Relaxed structures from a DFT study of Zr(NEtMe)4 adsorbed on Ge(100)-(2×1), with one OH and one H on each dimer, and every OH on the same side of the row

They can include metastable forms and reference structures, such as a clean host or a free molecule. Learned potentials proposed many of the starting structures, and made any amorphous part.

A slab (C12Ge112H80N4O8Zr), relaxed in r2SCAN+rVV10 with the first 64 atoms held:
217
Lattice="15.9997 0 0 0 15.9997 0 0 0 35" pbc="T T F"
H 0.801 2 5.005
H 3.195 2 5
H 4.801 2.001 5.005
H 7.194 2.001 5
H 8.801 2 5.005
H 11.194 2 5
H 12.801 2.001 5.005
H 15.194 2.001 5
H 0.803 6 5.005
H 3.202 6 5.012
H 4.803 6 5.005
H 7.202 6 5.012
H 8.803 6 5.005
H 11.202 6 5.012
H 12.803 6 5.005
H 15.202 6 5.012
H 0.801 9.999 5.005
H 3.195 9.999 5
H 4.801 10 5.005
H 7.194 10 5
H 8.801 9.999 5.005
H 11.194 9.999 5
H 12.801 10 5.005
H 15.194 10 5
H 0.803 14 5.005
H 3.202 13.999 5.012
H 4.803 14 5.005
H 7.202 13.999 5.012
H 8.803 14 5.005
H 11.202 13.999 5.012
H 12.803 14 5.005
H 15.202 13.999 5.012
Ge 2 2 5.94
Ge 6 2 5.94
Ge 10 2 5.94
Ge 14 2 5.94
Ge 2 6 5.94
Ge 6 6 5.94
Ge 10 6 5.94
Ge 14 6 5.94
Ge 2 10 5.94
Ge 6 10 5.94
Ge 10 10 5.94
Ge 14 10 5.94
Ge 2 14 5.94
Ge 6 14 5.94
Ge 10 14 5.94
Ge 14 14 5.94
Ge 2 0 7.354
Ge 6 0 7.354
Ge 10 0 7.354
Ge 14 0 7.354
Ge 2 4 7.354
Ge 6 4 7.354
Ge 10 4 7.354
Ge 14 4 7.354
Ge 2 8 7.354
Ge 6 8 7.354
Ge 10 8 7.354
Ge 14 8 7.354
Ge 2 12 7.354
Ge 6 12 7.354
Ge 10 12 7.354
Ge 14 12 7.354
Ge 0.002 0.033 8.765
Ge 3.998 0.032 8.762
Ge 8.003 0.031 8.763
Ge 11.997 0.033 8.766
Ge 0.004 3.969 8.765
Ge 3.996 3.971 8.761
Ge 8.005 3.971 8.762
Ge 11.997 3.969 8.765
Ge 0.002 8.03 8.761
Ge 3.999 8.027 8.761
Ge 8.001 8.024 8.761
Ge 11.999 8.03 8.761
Ge 0.007 11.979 8.764
Ge 3.991 11.969 8.756
Ge 8.007 11.967 8.755
Ge 11.995 11.977 8.762
Ge 0.009 6.001 10.094
Ge 4.002 5.999 10.096
Ge 8.009 5.996 10.099
Ge 12.003 6 10.095
Ge 0.014 14.008 10.104
Ge 3.975 13.997 10.085
Ge 8.024 13.994 10.085
Ge 11.989 14.004 10.101
Ge 0.004 10.003 10.245
Ge 3.99 9.999 10.245
Ge 8 9.997 10.242
Ge 11.998 10.003 10.246
Ge 0.002 1.999 10.264
Ge 3.989 2.003 10.255
Ge 8.014 2.002 10.257
Ge 11.991 2 10.265
Ge 5.999 13.947 11.398
Ge 14.001 13.98 11.445
Ge 2.006 5.997 11.472
Ge 6.005 5.977 11.461
Ge 10.009 5.993 11.475
Ge 14.008 5.986 11.458
Ge 2.003 14.02 11.507
Ge 10 14.013 11.502
Ge 1.999 1.996 11.739
Ge 6.001 2.014 11.688
Ge 9.999 1.998 11.75
Ge 13.995 2 11.713
Ge 1.997 10.006 11.713
Ge 5.994 9.992 11.686
Ge 9.997 10.009 11.7
Ge 14.004 10.004 11.693
Ge 5.997 15.864 12.884
Ge 2.001 4.108 13.029
Ge 6.003 4.096 13.035
Ge 10.008 4.112 13.048
Ge 14.003 4.103 13.024
Ge 2.003 7.904 13.018
Ge 5.999 7.896 12.983
Ge 10.005 7.914 13.004
Ge 14.011 7.903 12.982
Ge 1.99 12.103 13.031
Ge 6 12.085 12.987
Ge 10.003 12.095 13.024
Ge 14.002 12.093 13.004
Ge 13.979 15.878 12.975
Ge 1.997 15.915 13.102
Ge 10.006 15.903 13.096
Ge 8.002 7.266 14.239
Ge 12.023 7.266 14.238
Ge 4.081 15.205 14.228
Ge 7.932 15.191 14.206
Ge -0.001 4.73 14.29
Ge 4.001 4.726 14.294
Ge 8 4.76 14.287
Ge 12.015 4.76 14.291
Ge 0.001 7.243 14.254
Ge 4.02 7.24 14.251
Ge 4.011 12.698 14.271
Ge 7.986 12.689 14.272
Ge 12.01 12.695 14.281
Ge 15.986 12.72 14.29
Ge 12.037 15.203 14.309
Ge 15.948 15.235 14.28
H 9.204 1.716 15.705
H 10.918 2.154 15.669
H 4.006 4.217 15.745
H 15.996 4.216 15.738
H 12.043 12.146 15.714
H 4.041 12.198 15.725
H 7.949 12.156 15.707
H 15.975 12.187 15.731
H 7.99 4.301 15.751
H 12.047 4.293 15.754
O 4.576 15.879 15.841
O 0.108 7.94 15.909
O 4.21 7.94 15.9
O 8.111 7.96 15.895
O 12.205 7.963 15.889
O 7.645 15.903 15.873
O 15.894 15.899 15.946
H 6.685 0.006 16.021
O 12.298 15.78 15.961
C 10.05 2.008 16.333
H 7.245 7.981 16.32
H 15.24 7.977 16.327
H 14.977 15.947 16.251
H 11.458 0.087 16.445
H 3.38 7.925 16.39
H 11.37 7.961 16.369
H 7.191 2.263 16.494
H 3.973 15.665 16.562
H 9.819 2.991 16.771
H 5.482 2.097 16.899
H 9.998 12.586 17.102
H 6.032 13.74 17.216
N 10.336 0.995 17.346
C 6.489 2.235 17.329
H 12.169 1.982 17.594
H 7.776 12.03 17.734
H 10.706 14.109 17.655
H 6.512 3.23 17.794
C 9.963 13.343 17.901
N 8.638 13.916 18.029
Zr 8.56 15.988 18.084
C 11.399 1.516 18.228
C 6.237 13.441 18.248
N 6.835 1.173 18.256
C 7.656 12.917 18.38
H 5.511 12.679 18.536
H 12.551 15.704 18.467
H 10.299 12.845 18.825
H 4.895 0.62 18.868
H 11.001 2.324 18.863
H 6.074 14.312 18.888
C 12.059 0.455 19.089
C 5.836 1.013 19.299
H 7.827 12.551 19.408
H 4.973 3.014 19.468
H 12.816 0.915 19.727
H 11.328 15.957 19.727
H 6.198 0.256 20.001
N 8.933 0.021 20.119
H 8.795 2.117 20.066
C 5.497 2.281 20.083
H 6.402 2.749 20.476
H 9.445 14.039 20.488
C 8.98 1.31 20.782
H 4.846 2.034 20.924
C 9.153 14.928 21.051
H 9.966 1.488 21.24
H 7.107 14.255 21.266
H 8.228 1.411 21.577
H 9.997 15.171 21.717
C 7.931 14.588 21.902
H 7.586 15.448 22.479
H 8.161 13.786 22.608

A slab (C12Ge112H80N4O8Zr), relaxed in r2SCAN+rVV10 with the first 64 atoms held:
217
Lattice="15.9997 0 0 0 15.9997 0 0 0 35" pbc="T T F"
H 0.801 2 5.005
H 3.195 2 5
H 4.801 2.001 5.005
H 7.194 2.001 5
H 8.801 2 5.005
H 11.194 2 5
H 12.801 2.001 5.005
H 15.194 2.001 5
H 0.803 6 5.005
H 3.202 6 5.012
H 4.803 6 5.005
H 7.202 6 5.012
H 8.803 6 5.005
H 11.202 6 5.012
H 12.803 6 5.005
H 15.202 6 5.012
H 0.801 9.999 5.005
H 3.195 9.999 5
H 4.801 10 5.005
H 7.194 10 5
H 8.801 9.999 5.005
H 11.194 9.999 5
H 12.801 10 5.005
H 15.194 10 5
H 0.803 14 5.005
H 3.202 13.999 5.012
H 4.803 14 5.005
H 7.202 13.999 5.012
H 8.803 14 5.005
H 11.202 13.999 5.012
H 12.803 14 5.005
H 15.202 13.999 5.012
Ge 2 2 5.94
Ge 6 2 5.94
Ge 10 2 5.94
Ge 14 2 5.94
Ge 2 6 5.94
Ge 6 6 5.94
Ge 10 6 5.94
Ge 14 6 5.94
Ge 2 10 5.94
Ge 6 10 5.94
Ge 10 10 5.94
Ge 14 10 5.94
Ge 2 14 5.94
Ge 6 14 5.94
Ge 10 14 5.94
Ge 14 14 5.94
Ge 2 0 7.354
Ge 6 0 7.354
Ge 10 0 7.354
Ge 14 0 7.354
Ge 2 4 7.354
Ge 6 4 7.354
Ge 10 4 7.354
Ge 14 4 7.354
Ge 2 8 7.354
Ge 6 8 7.354
Ge 10 8 7.354
Ge 14 8 7.354
Ge 2 12 7.354
Ge 6 12 7.354
Ge 10 12 7.354
Ge 14 12 7.354
Ge -0.001 0.03 8.763
Ge 4.001 0.033 8.763
Ge 8 0.033 8.77
Ge 12 0.034 8.765
Ge 4.003 3.968 8.764
Ge 7.999 3.965 8.77
Ge 12.001 3.968 8.765
Ge 15.998 3.968 8.762
Ge 0.001 8.028 8.757
Ge 3.999 8.023 8.759
Ge 7.999 8.025 8.761
Ge 12.002 8.027 8.757
Ge 4.003 11.97 8.756
Ge 7.996 11.984 8.766
Ge 12.003 11.978 8.759
Ge 15.996 11.972 8.756
Ge 0.008 6 10.089
Ge 4.007 5.996 10.096
Ge 8.005 5.997 10.1
Ge 12.007 6 10.092
Ge 4.008 13.998 10.086
Ge 7.992 14.011 10.117
Ge 12.01 14.005 10.096
Ge 15.985 13.996 10.09
Ge 0 10 10.238
Ge 3.991 9.996 10.237
Ge 7.992 10.002 10.237
Ge 12.007 10.001 10.235
Ge 4.01 2 10.263
Ge 7.999 1.996 10.277
Ge 11.998 2.001 10.267
Ge 15.99 1.999 10.258
Ge 1.998 13.961 11.428
Ge 2.006 5.983 11.462
Ge 6.005 5.987 11.472
Ge 10.01 5.988 11.465
Ge 14.011 5.996 11.457
Ge 5.984 14.017 11.495
Ge 10.013 13.997 11.465
Ge 14 14.008 11.486
Ge 1.999 2.003 11.7
Ge 10.003 2.004 11.74
Ge 13.995 1.991 11.733
Ge 1.995 9.994 11.696
Ge 5.987 9.998 11.686
Ge 10.002 10 11.671
Ge 14.006 10.008 11.692
Ge 6 1.994 11.752
Ge 1.994 15.871 12.938
Ge 2.002 4.097 13.025
Ge 6.007 4.108 13.049
Ge 14.005 4.11 13.015
Ge 2.004 7.895 12.996
Ge 5.996 7.909 12.995
Ge 10.01 7.916 12.977
Ge 14.015 7.911 12.989
Ge 1.994 12.087 13.005
Ge 5.973 12.084 13
Ge 10.018 12.078 12.986
Ge 13.999 12.094 13.013
Ge 10.015 15.886 13.033
Ge 10.01 4.116 13.05
Ge 5.966 15.899 13.1
Ge 13.973 15.896 13.068
Ge 0.012 7.242 14.246
Ge 8.017 7.284 14.227
Ge 12.016 7.28 14.228
Ge 7.999 12.647 14.228
Ge 8.014 15.137 14.222
Ge 0.034 15.224 14.231
Ge 0.001 4.729 14.283
Ge 3.995 4.734 14.294
Ge 8.006 4.784 14.292
Ge 12.023 4.779 14.282
Ge 4.007 7.246 14.25
Ge 0 12.712 14.274
Ge 3.985 12.696 14.284
Ge 11.997 12.682 14.279
Ge 3.921 15.203 14.285
Ge 11.983 15.184 14.338
H 10.96 2.121 15.468
H 9.22 1.862 15.641
H 7.082 1.759 15.659
H 3.971 4.234 15.747
H 15.997 4.218 15.733
H 12.075 4.33 15.749
H 11.987 12.134 15.715
H 0.012 12.2 15.723
H 3.982 12.165 15.726
H 8.008 12.191 15.699
H 8.014 4.354 15.764
O 0.158 7.939 15.9
O 4.147 7.943 15.904
O 8.174 7.981 15.881
O 12.147 7.973 15.885
O 0.363 15.905 15.874
O 8.145 15.566 15.978
O 12.111 15.655 16.04
O 3.742 15.812 15.966
H 5.415 1.478 16.19
C 10.121 2.162 16.185
H 2.801 15.91 16.174
H 6.147 3.089 16.323
H 7.328 7.979 16.344
H 11.285 8.006 16.318
H 15.304 7.962 16.347
C 6.346 2.014 16.425
H 3.292 7.957 16.351
H 11.322 0.126 16.451
H 10.001 3.216 16.474
H 15.603 15.819 16.461
H 8.148 14.778 16.603
N 10.361 1.293 17.326
H 12.309 2.056 17.393
H 5.739 14.769 17.718
N 6.829 1.672 17.751
H 9.645 12.812 17.756
H 7.199 12.706 18.049
Zr 8.521 0.539 18.135
C 11.505 1.789 18.096
H 5.13 3.941 18.055
H 10.474 14.341 18.058
N 8.382 14.422 18.328
C 9.647 13.708 18.396
H 4.882 1.499 18.517
H 12.423 15.889 18.541
H 11.241 2.721 18.622
C 7.264 13.582 18.717
C 5.95 14.341 18.702
C 5.833 1.998 18.767
C 5.579 3.495 18.944
H 5.12 13.683 18.964
C 12.038 0.759 19.077
H 6.512 4.022 19.153
H 9.876 13.375 19.42
H 5.967 15.161 19.425
H 8.757 2.891 19.587
H 12.851 1.184 19.67
H 6.163 1.581 19.723
H 7.44 13.168 19.725
H 11.256 0.431 19.764
H 4.893 3.665 19.777
N 8.695 0.887 20.152
C 8.736 2.298 20.514
H 10.865 2.449 20.933
H 7.8 2.58 21.026
H 8.441 14.98 20.954
C 8.607 0.004 21.291
C 9.913 2.714 21.393
H 9.896 3.795 21.549
H 9.518 0.009 21.904
H 7.772 0.285 21.953
H 9.864 2.239 22.373

A slab (C12Ge112H80N4O8Zr), relaxed in r2SCAN+rVV10 with the first 64 atoms held:
217
Lattice="15.9997 0 0 0 15.9997 0 0 0 35" pbc="T T F"
H 0.801 2 5.005
H 3.195 2 5
H 4.801 2.001 5.005
H 7.194 2.001 5
H 8.801 2 5.005
H 11.194 2 5
H 12.801 2.001 5.005
H 15.194 2.001 5
H 0.803 6 5.005
H 3.202 6 5.012
H 4.803 6 5.005
H 7.202 6 5.012
H 8.803 6 5.005
H 11.202 6 5.012
H 12.803 6 5.005
H 15.202 6 5.012
H 0.801 9.999 5.005
H 3.195 9.999 5
H 4.801 10 5.005
H 7.194 10 5
H 8.801 9.999 5.005
H 11.194 9.999 5
H 12.801 10 5.005
H 15.194 10 5
H 0.803 14 5.005
H 3.202 13.999 5.012
H 4.803 14 5.005
H 7.202 13.999 5.012
H 8.803 14 5.005
H 11.202 13.999 5.012
H 12.803 14 5.005
H 15.202 13.999 5.012
Ge 2 2 5.94
Ge 6 2 5.94
Ge 10 2 5.94
Ge 14 2 5.94
Ge 2 6 5.94
Ge 6 6 5.94
Ge 10 6 5.94
Ge 14 6 5.94
Ge 2 10 5.94
Ge 6 10 5.94
Ge 10 10 5.94
Ge 14 10 5.94
Ge 2 14 5.94
Ge 6 14 5.94
Ge 10 14 5.94
Ge 14 14 5.94
Ge 2 0 7.354
Ge 6 0 7.354
Ge 10 0 7.354
Ge 14 0 7.354
Ge 2 4 7.354
Ge 6 4 7.354
Ge 10 4 7.354
Ge 14 4 7.354
Ge 2 8 7.354
Ge 6 8 7.354
Ge 10 8 7.354
Ge 14 8 7.354
Ge 2 12 7.354
Ge 6 12 7.354
Ge 10 12 7.354
Ge 14 12 7.354
Ge 15.997 11.958 8.741
Ge -0.001 0.03 8.755
Ge 4.001 0.031 8.761
Ge 8 0.033 8.774
Ge 11.998 0.029 8.766
Ge 0 3.974 8.753
Ge 4.007 3.962 8.767
Ge 8 3.955 8.775
Ge 11.995 3.964 8.769
Ge 0.003 8.026 8.754
Ge 3.997 8.025 8.755
Ge 7.999 8.034 8.759
Ge 12.002 8.031 8.755
Ge 4.01 11.978 8.764
Ge 7.996 11.999 8.776
Ge 11.995 11.987 8.768
Ge 0.015 6 10.087
Ge 4 5.997 10.089
Ge 8.007 5.999 10.085
Ge 12.005 6.003 10.087
Ge 4.033 14.011 10.101
Ge 7.99 14.027 10.142
Ge 11.978 14.015 10.12
Ge 15.985 13.982 10.056
Ge 15.992 2.007 10.238
Ge 0.006 9.996 10.233
Ge 3.992 9.993 10.235
Ge 7.99 10.01 10.239
Ge 11.999 10.001 10.236
Ge 4.024 1.989 10.269
Ge 8 1.984 10.297
Ge 11.984 1.99 10.271
Ge 6.004 5.986 11.447
Ge 14.014 5.995 11.443
Ge 1.993 13.938 11.389
Ge 14.007 13.988 11.449
Ge 2.008 5.985 11.471
Ge 10.006 6.002 11.457
Ge 5.998 14.043 11.546
Ge 9.987 14.013 11.526
Ge 1.996 2.011 11.676
Ge 13.998 2.002 11.706
Ge 1.998 9.989 11.697
Ge 5.982 10.009 11.687
Ge 9.995 10.013 11.679
Ge 14.009 10.011 11.675
Ge 6.007 1.949 11.786
Ge 10.001 1.969 11.776
Ge 1.985 15.86 12.857
Ge 2.003 4.09 13.026
Ge 6.001 4.099 13.005
Ge 10.011 4.116 13.018
Ge 14.008 4.111 13.005
Ge 2.006 7.895 13.014
Ge 5.997 7.899 12.974
Ge 9.991 7.924 12.985
Ge 14.023 7.916 12.962
Ge 1.995 12.087 12.995
Ge 5.98 12.094 13.004
Ge 9.975 12.079 13.015
Ge 14 12.091 12.997
Ge 14.013 15.892 12.993
Ge 6.017 15.88 13.229
Ge 9.992 15.871 13.154
Ge 12.018 4.813 14.237
Ge 0.001 7.241 14.246
Ge 4.024 7.232 14.246
Ge 7.995 7.269 14.24
Ge 12.021 7.301 14.193
Ge 0.047 15.223 14.179
Ge -0.001 4.727 14.279
Ge 4.008 4.719 14.282
Ge 8 4.753 14.252
Ge -0.001 12.717 14.256
Ge 3.977 12.717 14.274
Ge 7.97 12.672 14.267
Ge 11.997 12.679 14.257
Ge 3.863 15.233 14.262
Ge 12.066 15.182 14.281
Ge 8.055 15.346 14.635
H 7.973 2.013 15.074
H 7.92 11.781 15.531
O 8.088 1.194 15.572
H 4.007 4.209 15.733
H 8.027 4.158 15.668
H 15.986 4.215 15.729
H 12.082 4.46 15.725
H 0.01 12.223 15.711
H 3.953 12.182 15.718
H 12.027 12.166 15.708
O 0.375 15.947 15.809
O 0.089 7.929 15.908
O 4.22 7.92 15.902
O 8.07 7.959 15.902
O 12.185 7.955 15.867
O 3.457 15.909 15.881
O 12.365 15.672 15.976
H 2.493 15.992 15.96
H 10.306 2.722 16.135
H 12.012 2.265 16.219
H 6.458 13.787 16.215
H 11.331 7.988 16.315
H 15.21 7.988 16.3
H 7.181 8.089 16.253
H 11.618 0.133 16.426
H 3.384 7.93 16.381
H 15.625 15.85 16.407
H 9.169 13.065 16.589
H 10.24 14.475 16.564
N 8.181 14.975 16.638
H 5.72 0.16 16.672
C 11.114 2.45 16.824
C 9.307 14.08 16.968
C 6.883 14.377 17.042
H 6.035 2.42 17.214
H 6.342 4.149 17.173
H 9.41 5.249 17.176
H 11.315 3.331 17.452
C 5.899 15.442 17.472
N 10.767 1.278 17.62
Zr 8.695 1.062 17.662
H 7.809 5.755 17.711
H 4.928 15.01 17.712
C 6.512 3.238 17.763
H 7.06 13.653 17.841
N 7.918 2.959 17.979
C 8.759 5.341 18.048
H 12.784 1.196 18.148
H 9.413 14.02 18.055
H 11.998 14.894 18.442
H 6.259 15.975 18.358
C 11.808 1.034 18.625
H 5.973 3.359 18.715
H 9.208 6.064 18.732
C 8.591 3.997 18.75
H 9.592 3.641 19.023
C 11.779 15.635 19.212
H 11.736 1.787 19.427
N 8.453 0.184 19.539
H 7.702 14.247 19.478
H 10.805 15.408 19.645
H 8.053 4.156 19.7
H 9.517 1.951 20.026
H 12.536 15.545 19.993
C 7.97 14.998 20.218
C 8.945 1.155 20.51
H 5.947 15.693 20.604
H 8.791 14.561 20.814
H 8.145 1.642 21.081
C 6.774 15.226 21.143
H 9.633 0.677 21.224
H 6.425 14.273 21.545
H 7.031 15.865 21.988

A slab (C12Ge112H80N4O8Zr), relaxed in r2SCAN+rVV10 with the first 64 atoms held:
217
Lattice="15.9997 0 0 0 15.9997 0 0 0 35" pbc="T T F"
H 0.801 2 5.005
H 3.195 2 5
H 4.801 2.001 5.005
H 7.194 2.001 5
H 8.801 2 5.005
H 11.194 2 5
H 12.801 2.001 5.005
H 15.194 2.001 5
H 0.803 6 5.005
H 3.202 6 5.012
H 4.803 6 5.005
H 7.202 6 5.012
H 8.803 6 5.005
H 11.202 6 5.012
H 12.803 6 5.005
H 15.202 6 5.012
H 0.801 9.999 5.005
H 3.195 9.999 5
H 4.801 10 5.005
H 7.194 10 5
H 8.801 9.999 5.005
H 11.194 9.999 5
H 12.801 10 5.005
H 15.194 10 5
H 0.803 14 5.005
H 3.202 13.999 5.012
H 4.803 14 5.005
H 7.202 13.999 5.012
H 8.803 14 5.005
H 11.202 13.999 5.012
H 12.803 14 5.005
H 15.202 13.999 5.012
Ge 2 2 5.94
Ge 6 2 5.94
Ge 10 2 5.94
Ge 14 2 5.94
Ge 2 6 5.94
Ge 6 6 5.94
Ge 10 6 5.94
Ge 14 6 5.94
Ge 2 10 5.94
Ge 6 10 5.94
Ge 10 10 5.94
Ge 14 10 5.94
Ge 2 14 5.94
Ge 6 14 5.94
Ge 10 14 5.94
Ge 14 14 5.94
Ge 2 0 7.354
Ge 6 0 7.354
Ge 10 0 7.354
Ge 14 0 7.354
Ge 2 4 7.354
Ge 6 4 7.354
Ge 10 4 7.354
Ge 14 4 7.354
Ge 2 8 7.354
Ge 6 8 7.354
Ge 10 8 7.354
Ge 14 8 7.354
Ge 2 12 7.354
Ge 6 12 7.354
Ge 10 12 7.354
Ge 14 12 7.354
Ge 0.002 0.035 8.762
Ge 3.999 0.034 8.762
Ge 8.003 0.031 8.767
Ge 11.997 0.031 8.767
Ge 0.002 3.97 8.763
Ge 3.999 3.97 8.763
Ge 8.003 3.968 8.765
Ge 11.997 3.968 8.765
Ge 0.003 8.027 8.759
Ge 3.998 8.027 8.759
Ge 8.001 8.027 8.76
Ge 12 8.028 8.76
Ge 0.005 11.975 8.758
Ge 3.995 11.975 8.759
Ge 8.003 11.976 8.76
Ge 11.996 11.975 8.759
Ge 0.007 6 10.094
Ge 4.001 6 10.094
Ge 8.007 5.998 10.096
Ge 12.004 5.999 10.094
Ge 0.011 14.005 10.089
Ge 3.988 14.005 10.093
Ge 8.017 14.002 10.101
Ge 11.99 14.001 10.099
Ge 0.006 9.999 10.239
Ge 3.989 10 10.241
Ge 7.997 10.001 10.241
Ge 11.999 10.002 10.241
Ge -0.002 2.002 10.26
Ge 3.996 2.001 10.261
Ge 8.011 1.998 10.267
Ge 11.99 1.999 10.266
Ge 5.999 13.981 11.437
Ge 14.004 13.985 11.437
Ge 2.005 5.994 11.47
Ge 6.003 5.986 11.46
Ge 10.008 5.991 11.467
Ge 14.007 5.987 11.46
Ge 1.998 14.005 11.484
Ge 10.005 14 11.503
Ge 1.996 1.999 11.728
Ge 6.004 2.007 11.712
Ge 13.993 2.001 11.715
Ge 1.996 10.005 11.709
Ge 5.989 9.998 11.683
Ge 9.997 10.008 11.693
Ge 14.007 10.002 11.684
Ge 10 1.993 11.755
Ge 1.999 4.105 13.029
Ge 6.003 4.105 13.031
Ge 10.005 4.114 13.044
Ge 13.999 4.104 13.028
Ge 2.002 7.902 13.012
Ge 5.995 7.904 12.984
Ge 10.005 7.915 12.99
Ge 14.012 7.907 12.982
Ge 1.991 12.101 13.024
Ge 5.986 12.089 12.987
Ge 10.006 12.082 13.031
Ge 14.01 12.094 12.982
Ge 5.998 15.882 12.975
Ge 13.982 15.879 12.978
Ge 1.987 15.903 13.053
Ge 10.015 15.887 13.091
Ge 8.004 7.278 14.23
Ge 12.018 7.274 14.23
Ge 4.026 15.218 14.244
Ge 7.968 15.168 14.243
Ge 4 4.729 14.291
Ge 15.997 4.73 14.291
Ge 7.999 4.774 14.279
Ge 12.008 4.771 14.286
Ge 0.002 7.244 14.252
Ge 4.015 7.243 14.251
Ge 4.002 12.707 14.274
Ge 7.976 12.666 14.27
Ge 12.028 12.681 14.268
Ge 15.986 12.719 14.279
Ge 12.046 15.193 14.314
Ge 15.961 15.233 14.263
H 11.004 2.049 15.538
H 9.298 1.588 15.56
H 4.005 4.218 15.742
H 15.996 4.219 15.74
H 7.994 4.326 15.744
H 12.102 12.106 15.688
H 4.025 12.196 15.724
H 7.9 12.164 15.716
H 15.97 12.187 15.72
H 12.029 4.326 15.754
O 0.121 7.941 15.907
O 4.193 7.939 15.902
O 8.13 7.974 15.887
O 12.182 7.97 15.883
O 4.288 15.9 15.896
O 15.958 15.911 15.927
O 7.884 15.791 15.968
O 12.34 15.756 15.973
C 10.106 1.989 16.174
H 7.268 8.007 16.317
H 15.256 7.976 16.333
H 6.973 15.822 16.318
H 15.052 15.965 16.258
H 9.842 3.025 16.436
H 3.353 7.943 16.376
H 11.339 7.97 16.352
H 10.35 14.094 16.444
H 3.497 15.838 16.443
H 11.555 0.114 16.479
H 7.213 2.366 16.717
H 9.874 12.438 16.806
H 12.768 2.491 16.916
C 10.196 13.384 17.265
N 10.317 1.176 17.364
H 5.126 1.475 17.749
C 6.933 2.64 17.737
H 6.427 3.606 17.696
H 11.185 13.206 17.718
H 13.151 1.092 17.918
C 12.646 2.059 17.911
H 8.545 11.187 18.059
N 9.238 13.904 18.209
Zr 8.767 15.914 18.227
C 11.178 1.914 18.307
H 7.854 2.776 18.318
C 6.041 1.578 18.354
H 7.108 12.149 18.415
N 6.727 0.309 18.454
H 10.755 2.923 18.452
H 4.998 15.085 18.463
H 13.15 2.715 18.624
C 8.054 11.79 18.826
C 5.895 15.292 19.066
H 6.442 14.351 19.166
H 11.133 1.425 19.28
C 8.926 12.962 19.27
H 5.71 1.909 19.354
H 7.836 11.133 19.671
H 9.861 12.568 19.705
H 8.421 13.506 20.075
H 10.902 15.051 20.07
H 5.558 15.59 20.071
N 9.14 0.183 20.248
H 7.345 1.046 20.823
H 9.004 2.905 20.759
C 10.348 15.621 20.822
H 11.034 0.383 21.218
C 8.347 0.896 21.233
C 8.923 2.255 21.633
H 10.114 14.935 21.651
H 8.233 0.276 22.138
H 9.916 2.16 22.075
H 8.28 2.746 22.367
